First-principles data

With PBEsol+SOC, we obtain for chlorine on the germanium site in pyrite-type GeN₂ (1 in 8) (remark: doubtful: the moment doesn't fit the electron count, so bands are partly filled on this k-mesh) a total magnetic moment per cell of 0.784 μB, a maximum site-projected spin moment of 0.244 μB and a largest absolute orbital contribution to an atom's magnetic moment of 0.016 μB.
With r²SCAN, we obtain for iodine on the tellurium site (site 1 of 5) in Mg₂Cd₄SeTe₅ (P3m1, trigonal) (1 in 15) (remark: doubtful: the moment doesn't fit the electron count, so bands are partly filled on this k-mesh) a total magnetic moment per cell of 0.555 μB and a maximum site-projected spin moment of 0.040 μB.
Calculations on sulfur on the iodine site in PbFCl-type BaFI (25% S) with PBEsol yield a total magnetic moment per cell of 1 μB and a maximum site-projected spin moment of 0.430 μB.
With r2SCAN+D3(BJ)-ATM, we obtain for bismuth on the tin site in Sn₂GeS₂Se₄ (C2/m, monoclinic) (1 in 6) (remark: doubtful) a total magnetic moment per cell of 0.001 μB and a maximum site-projected spin moment of 0.000 μB.
Calculations on neutral interstitial nitrogen in Ir₂InO₆ (P-31m, trigonal) (27-atom cell) with HSEsol yield a total magnetic moment per cell of 6 μB and a maximum site-projected spin moment of 0.784 μB.
Calculations on Li substituting for Mg in MgLa2MnO6 (R-3) (1 in 4) with r²SCAN yield a total magnetic moment per cell of 11 μB and a maximum site-projected spin moment of 2.528 μB.
Calculations on tellurium on the molybdenum site in wolframite-type nickel(II) molybdate (1 in 4) with r2SCAN+rVV10 (remark: not the ground state) yield a total magnetic moment per cell of 8 μB and a maximum site-projected spin moment of 1.659 μB.
Calculations on sulfur on the fluorine site (site 1 of 2) in MgMoF₆ (C2/m, monoclinic) (1 in 24) with r2SCAN+rVV10 yield a total magnetic moment per cell of 7 μB and a maximum site-projected spin moment of 1.276 μB.
Calculations on a neutral cadmium vacancy defect in Mg₂CdZnTe₄ (I-42m, tetragonal) (32-atom cell) with r2SCAN+rVV10 (remark: doubtful: the moment doesn't fit the electron count, so bands are partly filled on this k-mesh) yield a total magnetic moment per cell of 1.711 μB and a maximum site-projected spin moment of 0.256 μB.
With TASK, we obtain for strontium on the cesium site in Cs₂NaInH₆ (Fm-3m, cubic) (1 in 8) (remark: doubtful) a total magnetic moment per cell of 0.000 μB and a maximum site-projected spin moment of 0.000 μB.
Calculations on a neutral chlorine vacancy defect (2-fold site) in a sheet of silver tetrachloroaurate (AgAuCl₄) (36-atom cell) with PBEsol yield a total magnetic moment per cell of 1 μB and a maximum site-projected spin moment of 0.312 μB.
With HSEsol, we obtain for a neutral oxygen vacancy defect in Sr₂FeNiO₆ (Fm-3m, cubic) (40-atom cell) (remark: doubtful) a total magnetic moment per cell of 16 μB.
With PBEsol, we obtain for copper on the palladium site in Hf₂PdAg₃ (P4mm, tetragonal) (1 in 4) (remark: doubtful) a total magnetic moment per cell of 0.705 μB.
Calculations on selenium on the bromine site (site 2 of 5) in CsHf₂Br₉ (P2/c, monoclinic) (1 in 36) with SOGGA yield a total magnetic moment per cell of 1.003 μB and a maximum site-projected spin moment of 0.479 μB.
Calculations on Gd substituting for Nb in fergusonite YNbO4 (C2/c) (1 in 4) with PBEsol yield a total magnetic moment per cell of 5 μB and a maximum site-projected spin moment of 6.752 μB.
Calculations on a neutral lead-on-sulfur antisite (next to 6 Pb) in PbSnS₂ (R-3m, rhombohedral) (32-atom cell) with PBEsol (remark: doubtful) yield a total magnetic moment per cell of 0.375 μB and a maximum site-projected spin moment of 0.049 μB.
Calculations on a neutral chlorine vacancy defect (site 1 of 2) in Na₂LiTlCl₆ (R3, rhombohedral) (40-atom cell) with LDA yield a total magnetic moment per cell of 1 μB and a maximum site-projected spin moment of 0.302 μB.
With PBEsol, we obtain for a neutral Se vacancy (site 1 of 5) in a sheet of V2Sn2S3Se5 (36-atom cell) (remark: doubtful: the moment doesn't fit the electron count, so bands are partly filled on this k-mesh) a total magnetic moment per cell of 2.628 μB and a maximum site-projected spin moment of 0.791 μB.
Calculations on tin on the bismuth site in YBiO₃ (C2/c, monoclinic) (1 in 8) with PBEsol yield a total magnetic moment per cell of 1 μB and a maximum site-projected spin moment of 0.142 μB.
With PBEsol, we obtain for a neutral titanium vacancy defect (site 2 of 2) in Ti₃Pt₃GeSi₂ (Imm2, orthorhombic) (36-atom cell) (remark: doubtful: the moment doesn't fit the electron count, so bands are partly filled on this k-mesh) a total magnetic moment per cell of 1.384 μB and a maximum site-projected spin moment of 0.088 μB.
With optB86b-vdW, we obtain for a neutral tellurium-on-gold antisite in K₅AuO₂Te (P4/mmm, tetragonal) (36-atom cell) a total magnetic moment per cell of 0.990 μB and a maximum site-projected spin moment of 0.192 μB.
Calculations on europium on the indium site (site 2 of 2) in InGa₂N₂As (P3m1, trigonal) (1 in 8) with r²SCAN (remark: doubtful) yield a total magnetic moment per cell of 6.605 μB and a maximum site-projected spin moment of 6.317 μB.
With LDA, we obtain for a neutral Mg vacancy (site 4 of 5) in anti-B-sesquioxide-type Mg3N2 (C2/m) (45-atom cell) (remark: doubtful: the moment doesn't fit the electron count, so bands are partly filled on this k-mesh) a total magnetic moment per cell of 1.875 μB and a maximum site-projected spin moment of 0.239 μB.
Calculations on nitrogen on the oxygen site in double perovskite Ba₂CoWO₆ (16.7% N) with HSEsol yield a total magnetic moment per cell of 2.002 μB and a maximum site-projected spin moment of 1.661 μB.
With r2SCAN+D3(BJ), we obtain for neutral interstitial copper in Bi₃SbS₃Te₃ (Cm, monoclinic) (30-atom cell) (remark: doubtful) a total magnetic moment per cell of 0.333 μB and a maximum site-projected spin moment of 0.048 μB.
With AM05+U, we obtain for potassium on the calcium site in monoclinic CaGe₂O₅ (1 in 4) a total magnetic moment per cell of 0.999 μB and a maximum site-projected spin moment of 0.550 μB.
Calculations on In substituting for Sn (next to 4 S and 2 Se) in HfSnS2Se2 (C2/m) (1 in 4) with r2SCAN+rVV10 (remark: doubtful: the moment doesn't fit the electron count, so bands are partly filled on this k-mesh) yield a total magnetic moment per cell of 0.779 μB and a maximum site-projected spin moment of 0.154 μB.
With r²SCAN, we obtain for fluorine on the oxygen site (site 1 of 2) in Na₅PuO₆ (C2/m, monoclinic) (1 in 18) a total magnetic moment per cell of 4 μB and a maximum site-projected spin moment of 2.418 μB.
With TPSSh, we obtain for a neutral gallium-on-selenium antisite (site 1 of 3) in InGa₃Se₃S (R3m, rhombohedral) (32-atom cell) (remark: doubtful) a total magnetic moment per cell of 0.000 μB and a maximum site-projected spin moment of 0.000 μB.
Calculations on a neutral O vacancy in scheelite-type YVO4 (I41/a) (24-atom cell) with PBEsol yield a total magnetic moment per cell of 2 μB and a maximum site-projected spin moment of 0.967 μB.
Calculations on gallium on the cadmium site in K₂CdAsH (P2₁/m, monoclinic) (1 in 8) with PBEsol (remark: doubtful) yield a total magnetic moment per cell of 0.417 μB and a maximum site-projected spin moment of 0.015 μB.
Calculations on gold on the cobalt site (9-fold site) in ZrCoZn (P31m, trigonal) (1 in 9) with HSE06 (remark: doubtful) yield a total magnetic moment per cell of 8.043 μB.